DFT results

ordered Mg0.2Zn0.8Se in P3m1, No. 156 | HSE06 | calculated bandgap: 2.52 eV
V2CoRhGe2 in Pm | HSE06 | calculated bandgap: 1.29 eV
KFe3C4O12 in C2, No. 5 | HSE06 | calculated bandgap: 1.03 eV
W4EuSrO12 in Pmm2, No. 25 | HSE06 | calculated bandgap: 0.00 eV
Cs2Ag2ZrS4 in P42/mcm | HSE06 | calculated bandgap: 3.08 eV
NiScTeO6 in P42nm | HSE06 | calculated bandgap: 1.86 eV
RbCaZnF6 in Imma | HSE06 | calculated bandgap: 1.81 eV
C8H16Br4S2Te in P21/c, No. 14 | HSE06 | calculated bandgap: 2.62 eV
ordered Fe2Ga0.5Al2.5 in Pmmm, No. 47 | r²SCAN | calculated bandgap: 0.00 eV
Ca4Sb2Te in I-42d, No. 122 | HSE06 | calculated bandgap: 1.87 eV
HgCu2Cs2Cl6 in C2/m, No. 12 | HSE06 | calculated bandgap: 1.29 eV
Mo6CaSe4S4 in P1, No. 1 | HSE06 | calculated bandgap: 0.00 eV